Formula	Symmetry	Method	Remark	Energy of mixing from V2Co and Zr2Co in the I4/mcm structure [meV/atom]
Zr3VCo2 intermetallic	Fmm2, orthorhombic	MACE-MPA-0 (machine-learned potential)	doubtful: the cell and its end members may not have kept one structure	57.48